{"compound": "LaNdMn2As2Te2", "space_group": "Pmm2", "method": "HSE06", "remark": "4f levels left out", "computed Eg (direct) [eV]": 0.72, "bandgap calculated with spin–orbit coupling (SOC) [eV]": 0.58}
{"compound": "ZnAlSbSe", "space_group": "Pca2_1", "method": "HSE06", "computed Eg (direct) [eV]": 2.22}
{"compound": "FeZrF7", "space_group": "Cmc2_1", "method": "r2SCAN+U+rVV10", "computed Eg (direct) [eV]": 4.08}
{"compound": "KGaH4", "space_group": "Pnma", "method": "HSE06", "computed Eg (direct) [eV]": 6.35}